## thermal ALD of molybdenum on Mo(110) with Mo(CH$_{2}$CHCHCH$_{2}$)$_{3}$ as the precursor, followed by O$_{2}$ and then CH$_{3}$OH, doses: 10 Pa for 2 s then 100 Pa for 10 s then 100 Pa for 10 s, with 5 s purges
a mean-field microkinetic model on optB88-vdW//rev-vdW-DF2 (worse than guessing on published processes) results
remark: this model missed its lab check; the precursor already loosens a ligand as it lands; the model has no sink for the precursor's carbon, so any that stays limits growth; saturation is unsure, as dense layers rebuild the surface
lower bound of the atomic layer deposition temperature window, scanned over 50–400 °C: 175 °C

## thermal ALD of Rh on Rh(100) from RhCp(CO)2, then O3, then H2, doses: 10 Pa for 2 s then 100 Pa for 10 s then 100 Pa for 10 s, with 5 s purges
a mean-field microkinetic model on rev-vdW-DF2 (worse than guessing on published processes) results
remark: this model missed its lab check; the precursor already loosens a ligand as it lands; the model has no sink for the precursor's carbon, so any that stays limits growth; saturation is unsure, as dense layers rebuild the surface; the precursor may go on decomposing, so the real window may end far lower; the film may be impure
lower bound of the atomic layer deposition temperature window, scanned over 50–400 °C: 50 °C

## thermal ALD of Ni on Ni(111) from Ni(iPr-dad)2, then H2O, doses: 10 Pa for 2 s then 100 Pa for 10 s, with 5 s purges, iPr-dad: 1,4-diisopropyl-1,4-diazabutadiene
a mean-field microkinetic model on r2SCAN+rVV10//rev-vdW-DF2 (worse than guessing on published processes) results
remark: this model missed its lab check; the model has no sink for the precursor's carbon, so any that stays limits growth
lower bound of the atomic layer deposition temperature window, scanned over 50–400 °C: 300 °C

## thermal MoF$_{6}$–SiH$_{4}$ ALD cycle for MoSi$_{2}$ on the Mo/Si-terminated (110) face of tetragonal MoSi$_{2}$, doses: 10 Pa for 2 s then 100 Pa for 10 s, with 5 s purges
a mean-field microkinetic model on optB88-vdW//rev-vdW-DF2 (worse than guessing on published processes) results
remark: this model missed its lab check; some by-products' volatility is assumed; saturation is unsure, as dense layers rebuild the surface; the window has gaps; a dose's limit may be the assumed depth at some temperatures; near this end, the outcome rests on a by-product's vapour pressure, which is very unsure
lower bound of the atomic layer deposition temperature window, scanned over 50–400 °C: 75 °C

## thermal ALD of Co on Co(0001) using Co$_{2}$(CO)$_{8}$ and O$_{2}$, doses: 10 Pa for 2 s then 100 Pa for 10 s, with 5 s purges
a mean-field microkinetic model on optB88-vdW//rev-vdW-DF2 (worse than guessing on published processes) results
remark: this model missed its lab check; the growth of metal is probably false, as such processes give oxides; the model has no sink for the precursor's carbon, so any that stays limits growth
lower bound of the atomic layer deposition temperature window, scanned over 50–400 °C: 50 °C

## two-step thermal ALD of Ru on Ru(10$\bar{1}$1), with a Ru(C2H5)Cp(CO)2 dose followed by an O$_{2}$ dose, doses: 10 Pa for 2 s then 100 Pa for 10 s, with 5 s purges
a mean-field microkinetic model on RPBE//rev-vdW-DF2 (worse than guessing on published processes) results
remark: this model missed its lab check; the model has no sink for the precursor's carbon, so any that stays limits growth; saturation is unsure, as dense layers rebuild the surface
lower bound of the atomic layer deposition temperature window, scanned over 50–400 °C: 200 °C

## Pt(CH$_{3}$)$_{2}$(CO)$_{2}$ + 1,3-CHD thermal ALD of Pt on an Pt(111) substrate, doses: 10 Pa for 2 s then 100 Pa for 10 s, with 5 s purges, chd: 1,3-cyclohexadiene
a mean-field microkinetic model on r2SCAN+rVV10//rev-vdW-DF2 (worse than guessing on published processes) results
remark: this model missed its lab check; the model has no sink for the precursor's carbon, so any that stays limits growth
lower bound of the atomic layer deposition temperature window, scanned over 50–400 °C: 75 °C

## TiN thermal ALD with alternating Ti(CH$_{3}$)Cl$_{3}$ and NH$_{3}$ pulses, Ti(CH$_{3}$)Cl$_{3}$ first, on TiN(100) with mixed N–Ti termination, doses: 10 Pa for 2 s then 100 Pa for 10 s, with 5 s purges
a mean-field microkinetic model on rev-vdW-DF2 (worse than guessing on published processes) results
remark: this model missed its lab check; the model lacks some of a nitride's states, so a lack of growth may be false; growth from the precursor alone may be false; the model has no sink for the precursor's carbon, so any that stays limits growth; the precursor may go on decomposing, so the real window may end far lower; the film may be impure; by-products leave only because the model's crowding weakens their binding
lower bound of the atomic layer deposition temperature window, scanned over 50–400 °C: 375 °C

## thermal ALD of W on W(110) using WF$_{6}$ and Si$_{2}$H$_{6}$, doses: 10 Pa for 2 s then 100 Pa for 10 s, with 5 s purges
a mean-field microkinetic model on optB88-vdW//rev-vdW-DF2 (worse than guessing on published processes) results
remark: this model missed its lab check; some by-products' volatility is assumed
lower bound of the atomic layer deposition temperature window, scanned over 50–400 °C: 125 °C
upper temperature limit of the ALD window (scanned from 50 to 400 °C): 400 °C

## thermal ALD of Cu on Cu(111) with an [Cu(Me-amd)]2 half-cycle then a H$_{2}$O$_{2}$ half-cycle, doses: 10 Pa for 2 s then 100 Pa for 10 s, with 5 s purges, Me-amd: N,N'-dimethylacetamidinate
a mean-field microkinetic model on rev-vdW-DF2 (worse than guessing on published processes) results
remark: this model missed its lab check; the precursor already loosens a ligand as it lands; the model has no sink for the precursor's carbon, so any that stays limits growth; saturation is unsure, as dense layers rebuild the surface; rests on which adsorbates are assumed to crowd each other; the film may be impure
lower bound of the atomic layer deposition temperature window, scanned over 50–400 °C: 125 °C

## Ir-on-Ir(100) thermal ALD with an Ir(EtCp)(1,3-cyclohexadiene) half-cycle followed by the O$_{2}$ half-cycle, doses: 10 Pa for 2 s then 100 Pa for 10 s, with 5 s purges, chd: 1,3-cyclohexadiene
a mean-field microkinetic model on rev-vdW-DF2 (worse than guessing on published processes) results
remark: this model missed its lab check; the model has no sink for the precursor's carbon, so any that stays limits growth; rests on which adsorbates are assumed to crowd each other; the precursor may go on decomposing, so the real window may end far lower; the film may be impure; by-products leave only because the model's crowding weakens their binding
lower bound of the atomic layer deposition temperature window, scanned over 50–400 °C: 100 °C

## thermal ALD of NiSi2 on Si-terminated NiSi2(111) from Ni(EtCp)2, then Si3H8, doses: 10 Pa for 2 s then 100 Pa for 10 s, with 5 s purges
a mean-field microkinetic model on optB88-vdW//rev-vdW-DF2 (worse than guessing on published processes) results
remark: this model missed its lab check; growth from the precursor alone may be false; the model has no sink for the precursor's carbon, so any that stays limits growth; saturation is unsure, as dense layers rebuild the surface; a dose's limit may be the assumed depth at some temperatures
lower bound of the atomic layer deposition temperature window, scanned over 50–400 °C: 125 °C